Compound  Space group  Case  Method  Remark  Result
zircon-type ScAsO₄  I4₁/amd, no. 141  neutral As vacancy, 36-atom cell  r²SCAN  -  mean outward displacement of first-shell atoms from the defect site -0.463 Å; greatest distance moved by any host atom 1.671 Å
MoIrCo3Ni3  P-4m2  neutral Mo vacancy, 32-atom cell  r²SCAN  -  mean outward displacement of first-shell atoms from the defect site -0.035 Å; greatest distance moved by any host atom 0.079 Å
palladium nickel selenide PdNi₂Se₂  C2/m, no. 12  neutral Pd vacancy (site 1 of 3), 40-atom cell  r²SCAN  -  mean outward displacement of first-shell atoms from the defect site 0.063 Å; greatest distance moved by any host atom 0.145 Å
yttrium platinum aluminum germanide Y₃PtAl₃Ge₂  P-62m, no. 189  neutral Al on the Ge site, 27-atom cell  r²SCAN  -  mean outward displacement of first-shell atoms from the defect site -0.006 Å; greatest distance moved by any host atom 0.046 Å
Ta-Nb-Ru-Co compound Ta₂NbRu₄Co₅  Pm, no. 6  neutral Ru vacancy (next to 6 Co, 1 Nb, 2 Ru and 3 Ta), 24-atom cell  r²SCAN  -  mean outward displacement of first-shell atoms from the defect site -0.024 Å; greatest distance moved by any host atom 0.159 Å
CsPdO6I  P312  neutral O vacancy, 27-atom cell  r²SCAN  -  mean outward displacement of first-shell atoms from the defect site -0.044 Å; greatest distance moved by any host atom 0.149 Å
MgAu2Sn  P4/mmm  neutral Mg-on-Sn antisite, 32-atom cell  r²SCAN  -  mean outward displacement of first-shell atoms from the defect site -0.103 Å; greatest distance moved by any host atom 0.141 Å
CuK₃C₄N₄  R3c, no. 161  neutral N on the C site (3-fold site), 24-atom cell  HSE06  -  mean outward displacement of first-shell atoms from the defect site -0.071 Å; greatest distance moved by any host atom 0.195 Å
Sc-V-Ru compound Sc₄VRu₅  P4/mmm, no. 123  neutral Sc on the Ru site (site 2 of 3), 40-atom cell  r²SCAN  doubtful: the result may have an error that comes from the set-up or the analysis  mean outward displacement of first-shell atoms from the defect site 0.040 Å
strontium germanide SrGe₂  R-3m, no. 166  neutral Ge vacancy (site 2 of 2), 24-atom cell  r²SCAN  -  mean outward displacement of first-shell atoms from the defect site -0.395 Å; greatest distance moved by any host atom 0.459 Å
SrMg2PtGe  I4mm  neutral Sr vacancy, 25-atom cell  r²SCAN  -  mean outward displacement of first-shell atoms from the defect site -0.023 Å; greatest distance moved by any host atom 0.105 Å
hafnium tungsten oxide Hf₃WO₈  P2, no. 3  neutral O vacancy (site 1 of 4), 24-atom cell  r²SCAN  -  mean outward displacement of first-shell atoms from the defect site -0.167 Å; greatest distance moved by any host atom 0.408 Å
β-Ni₂P₂O₇  -  neutral O vacancy (site 3 of 3), 33-atom cell  HSE06  not the ground state  mean outward displacement of first-shell atoms from the defect site 0.043 Å; greatest distance moved by any host atom 0.815 Å
Pb3Hf2SnO9  P3m1  neutral Hf vacancy (site 2 of 2), 30-atom cell  r²SCAN  -  mean outward displacement of first-shell atoms from the defect site 0.133 Å; greatest distance moved by any host atom 0.788 Å
Al₄GaB₃N₈  Cm, no. 8  neutral Al vacancy (site 3 of 4), 48-atom cell  r²SCAN  -  mean outward displacement of first-shell atoms from the defect site 0.129 Å; greatest distance moved by any host atom 0.149 Å
In6P2As3Sb  P1  neutral In vacancy (site 6 of 6), 24-atom cell  r²SCAN  -  mean outward displacement of first-shell atoms from the defect site -0.210 Å; greatest distance moved by any host atom 0.323 Å
RbHg2InTe4  I222  neutral Rb vacancy, 32-atom cell  PBEsol  -  mean outward displacement of first-shell atoms from the defect site -0.026 Å; greatest distance moved by any host atom 0.120 Å
Al₅Ga₃P₄As₄  R3m, no. 160  neutral As vacancy (next to 1 Al and 3 Ga), 48-atom cell  r²SCAN  -  mean outward displacement of first-shell atoms from the defect site -0.278 Å; greatest distance moved by any host atom 0.666 Å
V-Pd compound V₁₃Pd₃  Amm2, no. 38  neutral vanadium vacancy (site 4 of 7), 32-atom cell  r²SCAN  doubtful: a label or description may not fit the structure that was computed  mean outward displacement of first-shell atoms from the defect site -0.035 Å
barium gold zinc germanide Ba₂Au₃Zn₄Ge  P-4m2, no. 115  neutral Zn vacancy (site 2 of 3), 30-atom cell  r²SCAN  -  mean outward displacement of first-shell atoms from the defect site 0.084 Å; greatest distance moved by any host atom 0.124 Å
InAl2PSb2  P3m1  neutral P vacancy, 54-atom cell  r²SCAN  -  mean outward displacement of first-shell atoms from the defect site -0.494 Å; greatest distance moved by any host atom 2.502 Å
In2Ga5Sb7  P1  neutral Sb vacancy (site 3 of 7), 28-atom cell  r²SCAN  -  mean outward displacement of first-shell atoms from the defect site -0.321 Å; greatest distance moved by any host atom 1.399 Å
La-Au-Ag compound La₃Au₂Ag₃  P-62m, no. 189  neutral Au on the Ag site, 24-atom cell  r²SCAN  -  mean outward displacement of first-shell atoms from the defect site -0.029 Å; greatest distance moved by any host atom 0.131 Å
Sc2InN  Cmcm  neutral Sc vacancy (4-fold site), 32-atom cell  r²SCAN  -  mean outward displacement of first-shell atoms from the defect site 0.133 Å; greatest distance moved by any host atom 0.170 Å